Computed values

## SnZrHf2S7Te (Pm, No. 6), 2/2 SL
rev-vdW-DF2 results
volume: 23.7 Å³/atom

## SnTiZr2S2Se6 (Cm, No. 8), 2/2 SL
HSE06+D3(BJ) results
volume: 22.8 Å³/atom

## BaSrS6 (C2), 1 + 1 superlattice
DFT-PBEsol results
volume: 25.7 Å³/atom

## ZrTaV2GeSi (P4mm), 1 + 1 superlattice
DFT-PBEsol results
volume: 15.4 Å³/atom